Crystal	Case	Functional	Remark	Result
(101) face of alpha-cristobalite SiO₂ carrying 4.9 hydroxyls per square nanometre as single silanols	C atom (in C10H26HfN3; bonded to 3 H and C; one of 5 alike) of the adsorbed product of the step O-Hf(NEt2)3* → O-Hf(NHEt)(NEt2)2* + CH2=CH2 (earlier: Hf(NEt2)4 binds at O-H and loses NEt2 as HNEt2), adsorbed at an areal density of 0.61/nm²	r2SCAN ΔSCF on r2SCAN+rVV10 geometries	not checked against measurements; the product may have lower forms	core-level C 1s binding-energy shift (relative to C bonded to 3 H and C in gaseous Hf(NEt2)4) -0.06 eV; initial-state part of the C 1s shift (relative to C bonded to 3 H and C in gaseous Hf(NEt2)4) 0.47 eV; final-state (screening) part of the C 1s shift (relative to C bonded to 3 H and C in gaseous Hf(NEt2)4) -0.53 eV
hydroxylated m-HfO₂(-111) with terminal and bridging OH coverages of 2.3 and 2.3 nm⁻²	C atom (bonded to O and 2 C, and to O of the surface) of intact adsorbed acetone, adsorbed at an areal density of 0.76/nm²	PBEsol ΔSCF on r2SCAN+rVV10 geometries	not checked against measurements; a bond of the surface opens	core-level C 1s binding-energy shift (relative to C bonded to O and 2 C in gaseous acetone) -0.55 eV